Calculated properties

compound, space group, case, theory, remark, substitution energy [eV]
cubic perovskite ZrBaO3, -, "titanium-for-zirconium substitution, 1 in 8", PET-OMat-S (machine-learned potential), -, 1.28
C15 Al2Pu, -, "lanthanum-for-plutonium substitution, 1 in 16", PBEsol+D3(BJ)-ATM, -, -0.10
W2Ta2S7Te, #156, "niobium-for-tungsten substitution (next to 3 S and 3 Te), 1 in 8", r2SCAN+D3(BJ)-ATM+SOC, doubtful: it includes the strain energy of another functional's geometry, -1.06
Y4CNSe2, #10, "sulfur-for-nitrogen substitution, 1 in 4", MACE-MPA-0 (machine-learned potential), -, -0.72
GaSF, -, "Sn substituting for Ga in a sheet, 1 in 12", r2SCAN meta-GGA, -, 2.01
In5Ga3Se8, Pm, "S substituting for Se (site 8 of 8), 1 in 16", PET-OMAD-S+D3(BJ) (machine-learned potential), -, -0.36
RuSi4P4, #1, "tin-for-phosphorus substitution (site 4 of 4), 1 in 24", r2SCAN+SOC, doubtful: it includes the strain energy of another functional's geometry, 3.10
Zn3MgS2Se2, #156, "arsenic-for-sulfur substitution (site 2 of 4), 1 in 12", r2SCAN meta-GGA, -, 2.52
AgH3NBr, #11, "phosphorus-for-nitrogen substitution, 1 in 12", r2SCAN meta-GGA, -, 1.34
AuCo2S4, #141, "copper-for-gold substitution, 1 in 4", DFT (PBEsol), doubtful: it relaxed to a cell whose proportions differ from the given one's by over 8%, -0.63
fergusonite LuNbO4, C2/c, "S substituting for O (3-fold site), 1 in 16", SevenNet-l3i5 (machine-learned potential), -, 4.09
GaCoMn2, #216, "copper-for-cobalt substitution, 1 in 8", r2SCAN+rVV10, -, 0.28
Cs5KBi2, P-6m2, "Na substituting for K, 1 in 4", MACE-MPA-0 (machine-learned potential), -, 0.12
K2HfTaO6, Fm-3m, "Ca substituting for K, 1 in 8", r2SCAN meta-GGA, -, -4.43
Ge2Si, #25, "aluminum-for-silicon substitution (site 1 of 4), 1 in 16", MS-PBEl, doubtful: it includes the strain energy of another functional's geometry, 0.37
tetragonal HfO2, -, "iron-for-hafnium substitution, 1 in 16", r2SCAN meta-GGA, -, 8.02